First-principles data

HSE03 predicts that Ti5Mo4 (P-3m1) ((10-10) plane strained biaxially by +2.4%, remaining dimensions unchanged) has a calculated band gap of 0.00 eV.